Computed values

rock-salt HgS in Fm-3m, cubic; GGA-PBE; density of electronic states g(E) within roughly 0.2 eV on either side of the Fermi level: 0.474 states/eV per atom; average band velocity magnitude at E_F: 5.171 10⁵ m/s; G_Hill: 15.72 GPa; aggregate Young's modulus Y (VRH): 43.74 GPa; elastic stiffness coefficient c11: 78.76 GPa; elastic stiffness coefficient c12: 60.84 GPa
Zr3Mn3Bi2 in R32, rhombohedral; GGA-PBE; density of electronic states g(E) within roughly 0.2 eV on either side of the Fermi level: 1.061 states/eV per atom; near-E_F spin polarization: -22.63 %; largest atomic spin magnetic moment: 2.735 μB